compound & symmetry & case & method & remark & result \\
\hline
NF3 adsorbed on amorphous HfO2 with 6.7 F per nm² & - & coverage 0.84 per nm², reacted: split into NO (with O from the surface, unbound) and 3 × F (on Hf), 3 F-N bonds opened & ωB97M-V//r2SCAN+rVV10 & not checked against measurements; one small patch, and a learned potential made the glass; the surface is metastable, as it has a lower form; other products may be lower & reactive adsorption energy relative to the gas-phase molecule (negative = exothermic) -5.09 eV \\
monoclinic HfO$_2$ (P21/c) alloyed with Si and Ce at 3.12% and 3.12% of the metal sites, respectively & - & no applied stress, one SQS realization with cell contents Hf$_{30}$SiCeO$_{64}$ & DFT-r2SCAN & not checked against measurements & total energy relative to the ferroelectric orthorhombic phase (Pca21) -53.9 meV per formula unit \\
second intermediate in the aqueous cleavage of the Si-B bond of SiF3-BH3⁻ (a cluster model of boron-doped silicon) by OH⁻ & - & 3 further explicit waters, etchant at 1 mol/L, associative path; at this point: adduct & ωB97M-V/SMD//B3LYP-D4 & continuum solvation is poor at so high a charge & Wiberg bond index (WBI) for the Si-B bond to the departing group 0.31; partial charge on the central Si from IAO population analysis 1.94 e; leaving-boron IAO charge -0.37 e; Si–O Wiberg index for the newly created bond 0.77 \\
c-boron nitride & - & pair made of carbon replacing nitrogen and magnesium replacing boron, ground-state structure at each charge state q & DD-r2SCAN & not checked against measurements & lowest principal value of the force dipole tensor at defect charge q = +1, Fermi level at the top of the valence band (positive when it dilates the crystal) 18.0 eV; middle of the three eigenvalues of the elastic dipole P, charge state q = +1, Fermi level pinned at the VBM, P > 0 for expansion 29.3 eV; elastic dipole tensor, max. principal value (q = +1, E$_F$ at VBM, > 0 for expansion) 43.0 eV \\
wurtzite gallium nitride & P6$_3$mc & pair made of manganese replacing gallium and a native nitrogen interstitial, charge -1, spin 2, about Cs symmetry, nucleus: Mn with 5 N at 1.92 to 2.12 Å, part of the defect and with the most spin & DFT-HSE06 & transition-metal guests' couplings missed their lab check; the orbital term is left out, and may be large & smallest-magnitude principal value of the ⁵⁵Mn hyperfine tensor -65.1 MHz; intermediate-magnitude principal value of the ⁵⁵Mn hyperfine tensor -124 MHz; A(⁵⁵Mn) principal value of largest magnitude -130 MHz; core contribution to the isotropic hyperfine coupling A$_{iso}$(⁵⁵Mn) -243 MHz \\
sapphire (alumina) & - & calcium replacing aluminum, charge +1, spin 1, about C1 symmetry, nucleus: Ca with 6 O at 2.08 to 2.29 Å, part of the defect, 4.08 Å from the atom with the most spin & DD-PBE0 on HSE06 geometries & - & ⁴³Ca quadrupolar coupling constant C$_Q$ 4.40 MHz; atomic spin population (Voronoi partitioning) 0.028 electrons \\
the aqueous cleavage of the Si-N bond of Si(NHSiH3)2(NH2)-NH2 (a cluster model of silicon nitride) by F⁻ with NH4⁺ & - & 3 further explicit waters, etchant at 1 mol/L, its parts already together, associative path & LC-ωPBE-D3(BJ)/SMD//B3LYP-D4 & this method missed its lab check; the change with temperature is unreliable; ωB97M-V's Si-N barriers are far below those from measured etch rates & per-bond log10 TST rate (rate in s⁻¹) for 1 M preassociated etchant at T = 80 °C 4.7 \\
initial complex formed between AlF$_2$I and HI in the gas phase before protolytic cleavage to AlFI$_2$ and HF & - & singlet spin state & PW6B95-D3(BJ)//ωB97X-D3(BJ) & not checked against measurements & ΔH_298 with respect to the isolated reactants -38.7 kJ/mol \\
intermediate in the aqueous oxidation of the Ga-As bond of Ga(OH)2(H2O)-AsH2 (a cluster model of GaAs) by H2O2 with H3O⁺ & - & 3 further explicit waters, etchant at 1 mol/L, its parts already together, multistep oxidation; at this point: with the bond whole and a new group other than water on the metal & ωB97M-V/SMD//B3LYP-D4 & - & Wiberg bond index (WBI) for the Ga-As bond to the departing group 1.02; partial charge on the central Ga from IAO population analysis 1.07 e; leaving-arsenic IAO charge -0.07 e \\
InF3(01-12) & - & ligand transfer F* + SiCl4 → Cl* + SiFCl3, which hands Cl to a top In atom (originally bonded to 6 F; already with 2 Cl in place of as many F), 1.17 nm² cell & RPBE//r2SCAN+rVV10 & r2SCAN+rVV10 missed its lab check on barriers; a higher saddle may lie on the way; the saddle covers only a later part of the step & E(TS) − E(adsorbed state) 1.52 eV; apparent activation barrier relative to the separated reactants 2.18 eV; overall energy barrier, desorption included (largest energy rise from any state to any later state) 2.18 eV \\
AlNTi$_2$ & P6$_3$/mmc & indium replacing aluminum & DFT-r2SCAN & not checked against measurements & dissolution energy of In with elemental bulk In and Al as reference states 0.42 eV \\
gas-phase dissociative ionization e⁻ + Co(MeCp)(chd) → Co(MeCp)⁺ + chd + 2 e⁻ & - & chd: 1,3-cyclohexadiene & B2GP-PLYP-D3(BJ)//ωB97X-D3(BJ) & not checked against measurements; the double hybrid and the other functionals disagree & thermodynamic threshold (T = 0 K) 10.55 eV \\
MgO & Fm-3m & N on O's site next to Na on Mg's site, charge +4, Cs symmetry, local vibrational mode: the 2nd highest of 3 & DFT-r2SCAN & - & kinetic energy distribution (KED) fraction for the N atom in the defect 0.57; KE(O)/KE(mode) for O at 1.43 Å from defect N (higher ratio of 2 such atoms) 0.10; fraction of the mode's kinetic energy on an O atom 1.43 Å from the defect's N (smaller fraction of 2 such atoms) 0.10; squared amplitude of the normalised mass-weighted eigenvector on one O atom at a distance of 1.47 Å from the defect N 0.04; kinetic energy fraction of the mode localized on the larger contributor of the 2 Mg neighbors at 2.16 Å from the defect N 0.03; fraction of the mode's kinetic energy on a Mg atom 2.16 Å from the defect's N atom (smaller fraction of 2 such atoms) 0.03 \\
Ni(111) (clean surface) & - & ordered monolayer of the phosphonic acid C18H39O3P (R-PO(OH)2 → RPO3H* + ½ H2, R = octadecyl), 3.85 molecules/nm², 1 per cell & optB88-vdW on rev-vdW-DF2 geometries & this kind of calculation missed its lab check; such changes were mostly too negative; noisy by about 0.05 eV & work function change upon coating -1.09 eV \\
8-formula-unit SrTiO$_3$ perovskite supercell with 2 Ca substituted for Sr and 2 Zr for Ti & - & SG P1, 1 SQS cell, unstressed, pc axes a ≤ b ≤ c & DFT-PBEsol & not checked against measurements; the perovskite cell's tilts and polarity may come from its cation order & max. cell-angle deviation from 90° 0.1 ° \\
β-Si$_3$N$_4$(0001) with surface densities of 6.0 nm⁻² for NH$_2$ and 6.0 nm⁻² for NH & - & band of the symmetric Ru-C stretch of C bonded to O and Ru (one mode per cell) at the reacting site after the step Ru(chd)(CO)3 → Ru(chd)(CO)2* + CO (chd = 1,3-cyclohexadiene), simulation cell of 1.5 nm² & DFT-PBEsol & not checked against measurements; the product may have lower forms; less sure, as it couples to atoms that were held & out-of-plane IR intensity per cell 0.0 km/mol \\